DFT results

* NiPt (No. 38), +1% [001] uniaxial strain, lateral dimensions fixed: MS2 net spin moment 0.66 μB/atom; vs expt.: unstrained NiPt (disordered, Fm-3m): saturation moment per atom 0.25 μB (disordered, vibrating sample magnetometer)
* Fe$_{5}$CoRh$_{2}$ (No. 139), (001)-plane biaxial strain: -2.25%: r²SCAN net spin moment 2.33 μB/atom
* NiGeF$_{4}$ (No. 15), pressurized to 3 GPa: r2SCAN+rVV10 net spin moment 0.33 μB/atom
* BaMnSb$_{2}$ (No. 129), lattice parameters set to SrMnSb$_{2}$ values: r²SCAN net spin moment 0.00 μB/atom